Calculated properties

According to PBEsol on HSE06 geometries, a complex of a F dopant on an O site and a Sc dopant on a Hf site in HfZrO$_{4}$ (Pc) (polar orthorhombic phase, Hf and Zr in alternate (001) planes, charge -1, spin 1/2, on the O site with 2 Hf and 1 Zr at a mean 2.11 Å, about C1 symmetry, nucleus: Hf with 7 O at 2.06 to 2.32 Å, 3.26 Å from the atom with the most spin) has a net spin within the atom's Voronoi cell of 0.082 electrons. At the RPBE level, the (20$\bar{2}$1)/[1$\bar{2}$10] STGB of close-packed hexagonal Ru (pulled along its normal at 0 K with the lateral lattice held, 44-site bicrystal 2.7 Å across at its narrowest with boundaries 13 Å apart) (remark: not checked against measurements) shows a change in ideal tensile strength relative to the perfect crystal pulled the same way in its primitive cell of -22.8 %. At the G0W0@ωB97X-D3(BJ)//ωB97X-D3(BJ) level, gaseous BMeI (name: iodo(methyl)boron) (remark: not checked against measurements) shows a vertical ionization energy from occupied level 7 (counted from the HOMO, degenerate levels as one) of 14.8 eV, a vertical ionization energy from occupied level 8 (counted from the HOMO, degenerate levels as one) of 15.1 eV, a vertical ionization energy from occupied level 9 (counted from the HOMO, degenerate levels as one) of 15.6 eV, a vertical ionization energy from occupied level 10 (counted from the HOMO, degenerate levels as one) of 21.7 eV and a vertical ionization energy from occupied level 11 (counted from the HOMO, degenerate levels as one) of 23.2 eV. At the r2SCAN on PBEsol geometries level, Ar randomly substituted for Sc in Al$_{3}$Sc (Pm$\bar{3}$m) (2.9 per 100 lattice sites, or 12% of the Sc sites) shows a density of states at the Fermi level of 0.31 states/(eV atom). At the hybrid DFT (HSE06) level, a Ce dopant on a Sc site in cubic Sc$_{2}$O$_{3}$ (on the 8a site with 6 O neighbours at a mean 2.12 Å) (remark: not checked against measurements) shows a 300 K emission peak width (FWHM) for capture of a VBM hole by the 0 charge state of 0.76 eV. At the PBEsol on HSE06 geometries level, Cl on O's site next to Ta on Zr's site in monoclinic ZrO2 (P21/c) (charge +1, spin 1/2, on the O site with 3 Zr at a mean 2.09 Å, about C1 symmetry, nucleus: Zr with 7 O at 2.04 to 2.25 Å, 3.34 Å from the atom with the most spin) (remark: not checked against measurements) shows a C$_{Q}$(⁹¹Zr) of -27.6 MHz. At the PBEsol ΔSCF on r2SCAN geometries level, a complex of a Cl dopant on a Te site and a P dopant on a Te site in cubic CdTe (charge 0, atom: P with 4 Cd at 2.47 to 2.53 Å, part of the defect) (remark: such values missed their lab check, which had only other elements) shows a P 2p BE shift referenced to the phosphorus-on-tellurium defect with charge -1 of 0.33 eV. According to r2SCAN+rVV10//rev-vdW-DF2, CHCHCCHCHCHO/Rh(100) (remark: the same calculation in rev-vdW-DF2 missed its lab check) has an E$_{f}$ [CH$_{4}$(g)/H$_{2}$O(g)/H$_{2}$(g) reference] of 5.27 eV. At the HSE06 ΔSCF on r2SCAN+rVV10 geometries level, a surface Ti atom (bonded to 5 O, and to O of the adsorbate; 1.5 Å below the adsorbate-free surface's top heavy atom) beside intact adsorbed BuPO3H2 on OH-terminated anatase TiO$_{2}$(001) (4.7 terminal OH nm⁻²) (coverage 0.78 per nm²) (remark: its lab check passed, but had no case like this; the real surface's full reconstruction is left out; less sure for a transition metal in a compound) shows a Ti 2p3/2 BE shift from the substrate signal of 0.15 eV. At the LC-ωPBE-D3(BJ)/SMD//B3LYP-D4 level, the aqueous cleavage of the Si-O bond of Si(OH)3-OH by H3PO4 (no further explicit waters, etchant at 1 mol/L, associative path) (remark: this method missed its lab check) shows a Gibbs free energy of association of the separated reactants into the reactant complex at 25 °C of 14.7 kJ mol⁻¹, a Gibbs free energy difference ΔG at 25 °C of transition state 1 (Si-O formation accompanied by H transfer) with respect to the sum of the isolated reactants of 56.3 kJ mol⁻¹, a free-energy difference at 25 °C (first intermediate, an adduct, minus separated reactants) of 34.2 kJ mol⁻¹, a second-intermediate free energy referenced to the free reactants (adduct, 25 °C) of 31.9 kJ mol⁻¹, a Gibbs energy at 25 °C of the second transition state, where the silicon–oxygen bond breaks, referenced to infinitely separated reactants of 36.3 kJ mol⁻¹ and a G(product complex) − G(separated reactants) at 25 °C of 2.0 kJ mol⁻¹. According to r2SCAN + transition-state theory with r2SCAN vibrations, the Si monovacancy on C11b WSi$_{2}$(112) with Si termination (top atoms shifted to the lowest form found in the cut's own cell) (remark: this method missed its lab check on pure metals' adatoms; may depend on the cell's size; this form of the face wouldn't be stable in equilibrium; may not be converged with the cell's size) has a lg(δD) for surface mass transport, δD in cm³/s, T = 100 °C, across [11$\bar{1}$], stoichiometric crystal of -26.7, a lg(δD) for surface mass transport, δD in cm³/s, T = 300 °C, across [11$\bar{1}$], stoichiometric crystal of -20.9 and a lg(δD) for surface mass transport, δD in cm³/s, T = 400 °C, across [11$\bar{1}$], stoichiometric crystal of -19.3. According to PBEsol on HSE06 geometries, a complex of a Li dopant on a Ga site and a Zn dopant on a Ga site in β-Ga$_{2}$O$_{3}$ (charge 0, spin 1/2, on the Ga site with 4 O at a mean 1.84 Å and the Ga site with 4 O at a mean 1.84 Å, about C1 symmetry, nucleus: Ga with 4 O at 1.83 to 1.86 Å, 3.2 Å from the atom with the most spin) (remark: the isotropic part lacks core polarization) has an A$_{iso}$(⁶⁹Ga) of -40.3 MHz and a b(⁶⁹Ga) (axial hf term, A∥ = a + 2b) of 0.89 MHz. According to r2SCAN molecular dynamics, one impact of a neutral 35 eV Ar atom on clean TiN(100) surface (incident along the normal, aimed at a point 0.1 Å from the highest Ti atom, on a line that passes 0.10 Å from Ti 0.2 Å below the top and 0.10 Å from N 2.2 Å below the top, slab at 0 K, depths below the host's highest atom, negative above it) (remark: one trajectory, not a mean) has an E$_{k}$(projectile) at t = 1 fs of 35.03 eV, an E$_{k}$(projectile) at t = 6 fs of 35.01 eV, an E$_{k}$(projectile) at t = 11 fs of 34.98 eV, an E$_{k}$(projectile) at t = 16 fs of 34.26 eV, an E$_{k}$(projectile) at t = 21.2 fs of 25.78 eV and an E$_{k}$(projectile) at t = 25.1 fs of 7.48 eV. According to r2SCAN+rVV10, a ferroelectric o-phase (Pca21) HfO$_{2}$ (001) layer between two grounded Rh (110) contacts (8 cation planes thick, fcc Rh strained to fit the film, abrupt single-domain model, polarization counted from cubic fluorite, polarized from bottom to top, with one O moved from the film's outermost layer into the electrode at the bottom interface, one per 79 Å², neutral cell) (remark: not checked against measurements) has a vacancy–Rh NN distance in the optimized structure of 2.07 Å, a vacancy–O NN distance in the optimized structure of 2.48 Å, a vacancy–Hf NN distance in the optimized structure of 2.26 Å and a distance of the migrated O to its nearest Rh in the relaxed structure of 1.89 Å. At the HISS level, an Ag dopant on an Al site in α-Al$_{2}$O$_{3}$ (R$\bar{3}$c) (net spin 0 μB at charge +2 and 1 μB at charge +1) (remark: such values missed their lab check) shows a structural relaxation energy of the q = +2 state from the atomic positions of the q = +1 state of 1.10 eV, a mean number of phonons emitted (Huang–Rhys factor) on relaxing in charge state +2 from the charge +1 geometry of 15, an effective phonon energy at charge +2, +2/+1 configuration coordinate of 63 meV, a structural relaxation energy of the q = +1 state from the atomic positions of the q = +2 state of 1.24 eV, a mean number of phonons emitted (Huang–Rhys factor) on relaxing in charge state +1 from the charge +2 geometry of 17 and an effective phonon energy at charge +1, +2/+1 configuration coordinate of 63 meV. According to hybrid DFT (HSE06), a Cu dopant on a Hf site in HfSiO$_{4}$ (I4$_{1}$/amd) (charge 0, spin 3/2, about Cs symmetry, nucleus: O with 1 Si at 1.64 Å, 1 Cu at 2.02 Å and 1 Hf at 2.27 Å, 2.02 Å from the atom with the most spin) (remark: a lower, rearranged state exists; the ground state is unsure) has a p-orbital spin population in the atom's PAW sphere of 0.104 electrons. According to RPBE, a Ge dangling bond (backed by two Si and one Ge) near the interface of SiO2 on relaxed Si0.5Ge0.5(001) (0.9 Å into the Si0.5Ge0.5 from interface 1, total charge 0, reaction: Ge-H + H′2 → Ge-H′ + HH′) (remark: one path at one site in one model; the same calculation in HSE06 missed its lab check) has a ΔE$_{IS}$ relative to a lone neutral passivated DB and H$_{2}$ gas of 0.20 eV and an energy of the final state with respect to the neutral passivated site alone and a free H$_{2}$ molecule of 0.20 eV. According to DFT (PBEsol), the band of the C-H stretch of CH3 bonded to N (the higher in wavenumber of 2 such; one mode per cell) at the reacting site after the step SiMe2(NMe2)2 → SiMe2(NMe2)* + NMe2* on adsorbate-free ($\bar{1}$11) face of monoclinic-phase HfO$_{2}$ (1.3 nm² cell) (remark: not checked against measurements; the product may have lower forms; rough, from few k-points) has an IR band intensity per simulation cell (sum over both field directions parallel to the surface) of 19 km/mol. According to LAK with a full core hole on r2SCAN geometries, an O atom (neighbours In at 2.00 Å (which has 5 O), In at 2.07 Å (5 O), In at 2.12 Å (5 O)) in amorphous In$_{2}$O$_{3}$ (a-In$_{2}$O$_{3}$) (defect-free, quenched sample 5, 1 eV broadening, energy scale calibrated to ZnO's measured peak) (remark: not checked against measurements; a learned potential made the glass) has an oxygen K-edge photoabsorption cross section at peak 1 of 4 of 1.00 Mb, a X-ray absorption cross-section σ at the 2nd of 4 O K-edge peaks of 0.55 Mb, a photoabsorption cross-section σ at the 3rd of 4 O K-edge peaks of 0.72 Mb and an oxygen K-edge X-ray absorption cross section at peak 4 of 4 of 0.38 Mb. According to HSE06 on r2SCAN geometries, a Ga atom (bonded to 4 O; 3.12 Å from the defect) at interstitial H (charge -1; as a hydroxyl; nearest metals Zn at 2.6 Å, Zn at 2.7 Å, Ga at 2.7 Å, In at 2.8 Å and Ga at 2.9 Å) in amorphous multicomponent oxide with In, Ga and Zn cations in a mole ratio of 1:3:2 (remark: such values missed their lab check; a learned potential made the glass; metals trap two of the electrons, and in HSE06 such forms are almost never as stable as charge +1) has a ⁷¹Ga C_Q of -18.6 MHz. According to RPBE on rescaled r2SCAN geometries, the Mn_Mo + O_i defect complex in Mo (Im$\bar{3}$m) (108-site supercell, 3.90 Å apart, sharing 1 host neighbour, O beside 6 Mo) (remark: not checked against measurements; the functionals find different magnetic states) has a binding energy (positive for attraction) of 0.011 eV. According to PBEsol ΔSCF on r2SCAN+rVV10 geometries, a C atom (in C6H18N3Zr; bonded to 3 H and N; one of 6 alike) of the adsorbed product of the step O-H* + Zr(NMe2)4 → O-Zr(NMe2)3* + HNMe2 on amorphous Ta$_{2}$O$_{5}$ surface at a coverage of 4.7 OH per nm² (coverage 0.79 per nm²) (remark: its lab check passed, but had no case like this; one small patch, and a learned potential made the glass; the surface is metastable, as it has a lower form; the product may have lower forms) has a C 1s binding energy (referenced to the vacuum level of the adsorbate-free surface, calibrated to one measured line) of 290.10 eV. According to rev-vdW-DF2, the reaction SiH3N(CH3)2* → SiH2N(CH3)2* + H* on Si-terminated PtSi(011) (axes b < a < c) precovered with 3.8 CH3 per nm² (1.58 nm² cell) has a d$_{TS}$(Si-H), breaking bond of 1.59 Å, an absolute value of the transition-state imaginary frequency, frozen slab of 92 1/cm, a q$_{Bader}$(ads) at the TS of 0.01 e and a ZPVE correction to the forward barrier height of -0.03 eV. According to DFT (r2SCAN), H at the coincidence interface of W(001) with TiN(001) (substituting for W 1.5 Å from the interface plane, one solute atom per 0.80 nm², matched at 8:9 surface cells, rotated by 45°, TiN strained by -0.2% and -0.2%) (remark: not checked against measurements; an idealized interface, with no sites tried inside the TiN; the solute relaxes over 1 Å off that site) has an E$_{seg}$ relative to an interstitial site in bulk W (negative if bound) of -1.13 eV.